First-principles data

r2SCAN+D3(BJ)-ATM gives a neutral Ti monovacancy (V(Ti)) in Ti6Al2N in Fm-3m, no. 225 (36-atom simulation cell) a density of states N(E) averaged over approximately EF ± 0.4 eV of 0.944 states/eV per atom.
MACE-MPA-0 (machine-learned potential) predicts that a neutral Ni vacancy (10-fold site) in Ni5GeAs in P4/mmm (28-atom cell, from the pure elements) has an E_f of 0.64 eV.
HSE predicts that a CaZrNi2Sb2(11-20) slab in R3m, no. 160 (8.7 Å thin film) has a calculated minimum direct energy gap of 0.754 eV.
HSE gives a substitutional Zn impurity at the In site (Zn(In)) in LiInSi2O6 pyroxene (1 in every 4 substituted) a calculated largest eigenvalue gap in the neighborhood of the Fermi level of 4.942 eV, a calculated highest occupied to lowest unoccupied eigenvalue gap of 0.758 eV, a total spin moment ms of the cell of 1 Bohr magnetons and a maximum spin magnetic moment on a single atom of 0.334 Bohr magnetons.
GGA-PBEsol predicts that a substitutional Cd impurity at the Mg site (Cd(Mg)) (site 1 of 2) in ordered Mg0.5Hg0.5S in P1, no. 1 (1 in every 8 substituted) has a substitutional energy of 1.56 eV.
GGA-PBEsol predicts that a film, in (100) orientation, of V3C (thickness t ≈ 8 Å) has a cell parameter a of 2.782 Å, a b of 7.827 Å, a nearest-neighbor distance averaged over all atoms of 1.971 Å and a geometric thickness (center to center of the outermost atoms) of 6.555 Å.
r2SCAN+rVV10 predicts that neutral antisite Pt on the Pd sublattice (Pt(Pd)) in Co3PtPd in R3m, no. 160 (35-atom simulation cell) has a density of states N(E) averaged over approximately EF ± 0.4 eV of 0.882 states/eV per atom, a spin polarisation near the Fermi level of -66.97 %, a total spin moment ms of the cell of 44.46 Bohr magnetons and a maximum spin magnetic moment on a single atom of 2.102 Bohr magnetons.
r²SCAN gives a substitutional Sr impurity at the La site (Sr(La)) in MgLa2ZrO6 in P21/c, no. 14 (1 in every 8 substituted) a cell parameter a of 5.678 Å, a b of 5.782 Å, a unit cell dimension c of 9.854 Å, a mean dopant-site bond length (CN = 8) of 2.692 Å and a volume change per atom of 0.062 %.
GGA-PBEsol predicts that a neutral Pt monovacancy (V(Pt)) (site 5 of 5) in NbMoPt14 in P4/mmm, no. 123 (32-atom simulation cell, with respect to the elemental phases) has an E_f of 1.58 eV.
r²SCAN gives a substitutional Sn impurity at the In site (Sn(In)) in rock-salt InAs in Fm-3m, no. 225 (1 in every 16 substituted) (remark: doubtful) a substitutional energy of 0.04 eV.
v2-sregTM predicts that a film, in (10-10) orientation, of MgSc3In2 (parent-cubic {211} orientation, with a thickness of about 9 Å) has a work function of 3.73 eV.
GGA-PBEsol gives Na2AgAuPb2Se4 in P-1, no. 2 a formation enthalpy of -0.50 eV per atom.